MnPd5As (P4/mmm), Ge substituting for As, 1 in 4 | PBEsol | density of states within about 0.4 eV of the Fermi level: 0.367 states/eV per atom | spin polarisation near the Fermi level: 35.09 % | net spin moment of the cell: 17.1 μB | largest spin moment on one atom: 3.980 μB
BaMgAg (I4/mmm) | HSEsol | density of states within about 0.4 eV of the Fermi level: 0.651 states/eV per atom